1. CuGaO<sub>2</sub>(01-12) with a BaNb<sub>4</sub>O<sub>6</sub>(001) overlayer: r2SCAN+rVV10 (remark: this method failed a lab check: work of separation) work of separation 1.32 J/m^2